HSE gives Be on Si's site next to Ti on Si's site in 4H-SiC (P63mc) (4H polytype, charge 0, spin 1, on the hexagonal site of Si and the quasi-cubic site of Si, about Cs symmetry, nucleus: C with 1 Be at 1.79 Å and 3 Si at 1.87 to 1.88 Å, 3.16 Å from the atom with the most spin) an A_iso(¹³C) of 5.77 MHz, an anisotropic ¹³C HFC A_aniso (A∥ = A_iso + 2A_aniso) of 2.96 MHz, a spin-up minus spin-down electron count in the atom's Voronoi cell of 0.071 electrons, a l = 0 projected spin population in the atom's PAW sphere of 0.003 electrons and a net p-electron spin within the atom's projector augmented-wave sphere of 0.042 electrons.